DFT results

Q: What does r2SCAN+rVV10 give for La2C2Cl [C2/c]?
A: The formation energy is -1.2 eV/atom.

Q: What does r²SCAN give for Pd2PtSn3 [Cmcm]?
A: The formation energy is -0.5 eV/atom.

Task: estimate the DFT code (PBEsol) result for HfO2: monoclinic HfO2 with 1 C, 1 N and 1 H added, and 1 O removed, structure 05b69b.
Answer: ΔE vs. initial structure -1.20 eV

Q: What does r2SCAN+rVV10 give for Ni2NbSe6 [P-3m1]?
A: The crystal density is 6.40 g cm⁻³, the energy relative to the most stable decomposition products is 37 meV/atom, the cohesive energy is 4.18 eV/atom and the N(EF) is 0.49 per eV per atom.

Q: What does r²SCAN give for Ba2LuIn3O8 [Pmc21]?
A: The formation energy is -2.5 eV/atom.

Q: What does VASP (PBEsol) give for WSe2 (dopant: Nb, doping density: 10^19.5/cm³, growth: 1100 °C at anion share 0.85) (remark: in holes, at the solubility limit)?
A: The log10 of the doping limit per cubic centimeter is 21.11.

Task: estimate the GGA-PBE result for La2Ac [P6/mmm].
Answer: volume per atom 40 Å^3/atom

Task: estimate the GGA-PBEsol result for ScRhIrSi2 [P4/nmm].
Answer: formation energy -1.0 eV/atom